{"formula": "Ag3NiHf2(110) surface", "sg": "P4mm", "case": "4.8 Å film", "xc": "HSE06", "density of states within about 0.2 eV of the Fermi level [states/eV per atom]": 0.534, "spin polarisation near the Fermi level [%]": 0.88, "largest spin moment on one atom [μB]": 0.043}
{"formula": "In2Sc3YN6", "sg": "P3m1", "case": "S(N) center (site 1 of 6), 1 in 24", "xc": "LDA", "remark": "doubtful: it includes the strain energy of another functional's geometry", "substitution energy [eV]": 0.9}
{"formula": "MgLiKO2(110) surface", "sg": "C2/m", "case": "9.5 Å film", "xc": "HISS", "electron affinity [eV]": 1.1}
{"formula": "TaNb3O10", "sg": "Pm", "xc": "PBEsol", "remark": "doubtful", "mean electron effective mass [m_e]": 0.72}
{"formula": "D023 MgAg3", "sg": "I4/mmm", "case": "(100) surface, 4.1 Å film", "xc": "PBEsol", "calculated band gap [eV]": 0.0}
{"formula": "Ga4V2Zr", "sg": "I4/mmm", "case": "Ta(Zr) center, 1 in 4", "xc": "HSE06", "density of states within about 0.4 eV of the Fermi level [states/eV per atom]": 0.323}
{"formula": "SnPb4S5", "sg": "C2/m", "case": "neutral Sn(Pb) center (site 1 of 2), 30-atom cell", "xc": "LDA", "calculated gap between filled and empty levels [eV]": 0.115}
{"formula": "σ-nickel pyrophosphate(010) surface", "sg": "P2_1/c", "case": "9.8 Å film", "xc": "HSE06", "remark": "not the ground state", "electron affinity [eV]": 3.8}
{"formula": "Ti3InN", "sg": "Pm-3m", "case": "Bi substituting for In, 1 in 8", "xc": "PBEsol+DMFT", "largest lasting moment of a d shell in the paramagnet [μB]": 0.352, "largest instantaneous moment of a d shell [μB]": 1.636}
{"formula": "RhRu5", "sg": "R32", "xc": "PET-OMat-S (machine-learned potential)", "formation energy [eV/atom]": 0.0}
{"formula": "RuRh2Co", "sg": "R-3m", "case": "(11-20) surface, 7.9 Å film", "xc": "PBEsol", "net magnetic moment [μB/atom]": 0.4}
{"formula": "AlIr4(100) surface", "sg": "I4/m", "case": "9.0 Å film", "xc": "LDA", "remark": "doubtful: it includes the strain energy of another functional's geometry", "surface energy [J/m2]": 3.5}
{"formula": "CrMoW", "sg": "P4/nmm", "xc": "mBEEF", "remark": "doubtful: it includes the strain energy of another functional's geometry", "formation energy [eV/atom]": 0.2}
{"formula": "GeSi3C3Sn", "sg": "Amm2", "case": "N(C) center (4-fold site), 1 in 12", "xc": "SevenNet-0 (machine-learned potential)", "substitution energy [eV]": -1.4}
{"formula": "PtZr2Ge2", "sg": "P4/mbm", "case": "neutral V(Zr) center, 30-atom cell", "xc": "PBEsol", "remark": "doubtful: the average over energy may be far from the value at the Fermi level itself, and can even change the other way", "density of states within about 0.4 eV of the Fermi level [states/eV per atom]": 0.474}
{"formula": "Sc4La2Ge3O2(101) surface", "sg": "I4/mmm", "case": "8.4 Å film", "xc": "HSE06", "work function [eV]": 2.6}
{"formula": "Al7AgLa2", "sg": "P4mm", "case": "neutral V(Al) center (site 4 of 5), 40-atom cell, from the pure elements", "xc": "SCAN+rVV10", "remark": "doubtful: it includes the strain energy of another functional's geometry", "formation energy [eV]": 1.2}
{"formula": "ZnTi2Ge3(010) surface", "sg": "Amm2", "case": "9.1 Å film", "xc": "BEEF-vdW", "density of states within about 0.2 eV of the Fermi level [states/eV per atom]": 0.826}
{"formula": "Zn3HgSeTe3", "sg": "Amm2", "case": "Ga(Zn) center (next to 1 Se and 3 Te), 1 in 12", "xc": "HSE06", "calculated widest gap near the Fermi level [eV]": 0.582, "calculated gap between filled and empty levels [eV]": 0.000}
{"formula": "La2CaO4", "sg": "Fd-3m", "case": "neutral V(O) center, 28-atom cell", "xc": "HSE06", "calculated widest gap near the Fermi level [eV]": 3.719, "calculated gap between filled and empty levels [eV]": 1.077}
{"formula": "Fe5Co3Pd2", "sg": "C2/m", "xc": "r2SCAN", "volume [Å³/atom]": 12}
{"formula": "In2GeS(110) surface", "sg": "I-42d", "case": "4.2 Å film", "xc": "HSE06", "electron affinity [eV]": 3.4}
{"formula": "VNa2KO4", "sg": "I-42m", "xc": "vdW-DF-cx", "remark": "doubtful", "hole mass (harmonic mean over directions) [m_e]": 3.854}
{"formula": "rhodium(0001) surface", "sg": "R-3m", "case": "4.4 Å film", "xc": "HSE06", "remark": "doubtful: it includes the strain energy of another functional's geometry", "surface energy [J/m2]": 2.1}
{"formula": "Al6Cu2AgNi(010) surface", "sg": "Cm", "case": "8.2 Å film", "xc": "LDA", "work function [eV]": 4.6}
{"formula": "Ir4Cr", "sg": "I4/m", "xc": "r2SCAN+rVV10", "density of states within about 0.2 eV of the Fermi level [states/eV per atom]": 0.904}
{"formula": "Ru2SrGeAs", "sg": "I4mm", "case": "Cu(Ru) center, 1 in 10", "xc": "PBEsol", "density of states within about 0.4 eV of the Fermi level [states/eV per atom]": 0.437}
{"formula": "Mn2LaGeSi(100) surface", "sg": "I4mm", "case": "6.0 Å film", "xc": "HSE06", "density of states within about 0.2 eV of the Fermi level [states/eV per atom]": 0.323, "spin polarisation near the Fermi level [%]": 18.72, "largest spin moment on one atom [μB]": 3.662}
{"formula": "Ni6W7", "sg": "R-3m", "xc": "PBEsol", "formation energy [eV/atom]": 0.0}
{"formula": "CsKPdH4", "sg": "I-4m2", "case": "(100) surface, 15.2 Å film", "xc": "r2SCAN+D3(BJ)-ATM", "calculated smallest direct gap [eV]": 2.907}
{"formula": "strontium yttrium tantalate(010) surface", "sg": "P2_1/c", "case": "8.8 Å film", "xc": "LDA", "remark": "doubtful: it includes the strain energy of another functional's geometry", "surface energy [J/m2]": 1.5}
{"formula": "cubic Sc2O3", "sg": "Ia-3", "case": "H substituting for O, 1 in 24", "xc": "r2SCAN+D3(BJ)-ATM", "calculated widest gap near the Fermi level [eV]": 3.793, "calculated gap between filled and empty levels [eV]": 0.494, "experiment": "undoped Sc2O3 (cubic, Ia-3): band gap 6.0 eV"}